Simulation summary

S at the O site near the interface of a-HfO2 on ML MoS2, 1.4 Å into the amorphous HfO2 from interface 2, at a site bonded to 3 Hf
functional: HISS
remark: one site in one model; a metastable level in HSE06; a nearby site is lower; a lower state of another sort isn't counted; includes a wider rearrangement of the stack; the same calculation in HSE06 missed its lab check
defect level (+3/+2) above the valence band edge of monolayer MoS2: 0.33 eV